## Y3O4Cl (space group Cmcm), neutral Cl vacancy, 32-atom cell
r²SCAN results
total spin moment ms of the cell: 1 μB
maximum spin magnetic moment on a single atom: 0.018 μB

## Sn2O3 (tin oxide), Sb_Sn center (6-fold site) in a sheet, 1 of 12 replaced
HSE06 results
remark: doubtful
ionization energy: 4.67 eV

## TiHf5NbC7 (titanium hafnium niobium carbide) (space group #8), neutral Nb_Hf center (site 5 of 5), 42-atom cell, chemical potentials of the pure elements
r²SCAN+D3(BJ) results
remark: doubtful: it includes the strain energy of another functional's geometry
formation energy: 0.63 eV

## Ru-Co compound Ru5Co3 (space group #156)
r²SCAN results
remark: doubtful
atomic volume: 12.6 Å³ per atom

## MgGa3 (space group Pm-3m)
LDA results
remark: doubtful
DOS near EF (about ±0.4 eV): 0.417 states/eV per atom

## HfRhGe (hafnium rhodium germanide) (space group #189), (10-10) face, d_slab = 11.3 Å
PBEsol results
surface energy σ: 2.48 J/m2

## CoSb2-type iridium pernitride, Er-on-Ir substitution, substituted fraction x = 1/12
PBEsol results
total spin moment ms of the cell: 3 μB
maximum spin magnetic moment on a single atom: 2.673 μB

## La3Pt9AlB2 (lanthanum platinum aluminum boride) (space group #164), Lu_La center (6-fold site), 1 of 6 replaced
r²SCAN results
substitution energy: 0.27 eV

## Ni-Cu compound NiCu (space group #166), (10-11) face, d_slab = 6.4 Å
r²SCAN results
DOS near EF (about ±0.2 eV): 0.678 states/eV per atom
spin polarization around the Fermi energy: -51.74 %
maximum spin magnetic moment on a single atom: 0.820 μB

## Y-Zn-Ga compound YZn6Ga2 (space group #123), La_Y center, 1 of 4 replaced
PBEsol results
DOS near EF (about ±0.4 eV): 0.244 states/eV per atom

## Mg3Y3CuSi2 (magnesium yttrium copper silicide) (space group #189), Lu_Y center, 1 of 9 replaced
HSE06 results
substitution energy: 0.21 eV

## PbSn4STe4 (space group #139)
r²SCAN results
enthalpy of formation: -0.32 eV/atom

## GaAlBAs3 (space group #8), neutral B_i center, supercell size: 36 atoms
OFR2 results
remark: doubtful
total spin moment ms of the cell: 0.445 μB
maximum spin magnetic moment on a single atom: 0.028 μB

## Nb-Cr-Mn compound Nb2CrMn (space group #225), (110) face, d_slab = 10.8 Å
r²SCAN results
DOS near EF (about ±0.2 eV): 0.672 states/eV per atom
spin polarization around the Fermi energy: -38.20 %
maximum spin magnetic moment on a single atom: 3.184 μB

## Ag-Cu compound AgCu7 (space group #65)
HISS results
DOS near EF (about ±0.4 eV): 0.205 states/eV per atom

## Sn2Ge7C3 (space group Cm), neutral Ge vacancy (site 2 of 7), 48-atom cell
LDA results
DOS near EF (about ±0.4 eV): 0.158 states/eV per atom